Calculated properties

TASK run on N replacing O, plus added H, near the interface of an amorphous SiO₂ layer on amorphous InGaZnO₄, 6.3 Å from interface 2 on the amorphous InGaZnO₄ side (remark: one site in one model; a metastable level in HSE06; the glass itself may hold the carrier; includes a wider rearrangement of the stack; the same calculation in HSE06 missed its lab check) finished: Fermi level above the amorphous InGaZnO₄ VBM at which charge states +1 and 0 have equal formation energy = 0.63 eV
r2SCAN run on N on O's site near the interface of amorphous Al2O3 on amorphous InGaZnO4, 0.4 Å into the amorphous Al2O3 from interface 2, at a site bonded to 2 Al + 2 In (remark: one site in one model; a metastable level in HSE06; the glass itself may hold the carrier; the same calculation in HSE06 missed its lab check) finished: Fermi level above the amorphous InGaZnO₄ VBM at which charge states 0 and -1 have equal formation energy = 0.95 eV
r2SCAN run on C replacing O, plus added F, near the interface of an amorphous HfO₂ layer on amorphous InGaZnO₄, 0.9 Å from interface 1 on the amorphous InGaZnO₄ side (remark: one site in one model; one charge is only metastable; includes a wider rearrangement of the stack; an unsure charge correction; the same calculation in HSE06 missed its lab check) finished: Fermi level above the amorphous InGaZnO₄ VBM at which charge states +3 and +2 have equal formation energy = 3.42 eV, Fermi level above the amorphous InGaZnO₄ VBM at which charge states +3 and +1 have equal formation energy = 2.68 eV